Calculated properties

Task: estimate the HSE06 result for a Si atom (bonded to 4 O at 1.62 to 1.65 Å; 3.9 Å from the defect's centre; 2.3 Å into the amorphous SiO2 from the other interface) at interstitial H (charge +1; 5.4 Å into the amorphous SiO2 from the interface) in a stack of SiO2 on Si(001) (model 2) (remark: one small model of the interface).
Answer: IAO atomic charge of silicon in the electronic ground state 1.84 e

Task: estimate the HSE06 result for a Si atom (bonded to 4 O at 1.58 to 1.69 Å; 2.9 Å from the defect's centre; 0.7 Å into the amorphous HfO2 from the SiO2/HfO2 interface nearest the channel's upper face) at an O vacancy (charge +2; 0.1 Å into the amorphous SiO2 from the SiO2/HfO2 interface nearest the channel's upper face) in a stack of HfO2/SiO2 on a (001)-oriented silicon substrate (remark: one small model of the interface; includes a wider rearrangement of the stack).
Answer: IAO atomic charge of silicon in the electronic ground state 1.72 e